trigonal Mn3Hg3S4Te2 (P3m1) by MACE-MPA-0 (machine-learned potential) (remark: without LO-TO splitting) => highest optical phonon frequency at Γ 256 cm-1
rhombohedral Ba2Rh2Zn (R-3m) by PBEsol+DMFT => maximum PM-phase persistent d-shell moment 0.083 Bohr magnetons, largest instantaneous d-shell moment m_inst 1.055 Bohr magnetons, mass enhancement factor 1.099
orthorhombic Ta4IrCu3 (Pmmm) by GGA-PBEsol => DOS near E_F (about ±0.2 eV) 0.735 states/eV per atom, Voigt–Reuss–Hill shear modulus 66.07 GPa, VRH Young's modulus 180.1 GPa, Poisson's ratio (Voigt–Reuss–Hill average) 0.363, longitudinal sound velocity v_l (polycrystalline) 4.449 km/s, speed of sound (shear waves, polycrystal) 2.064 km/s
trigonal V4Si2CN (P-3m1) by MACE-MPA-0 (machine-learned potential) => formation energy -0.65 eV atom⁻¹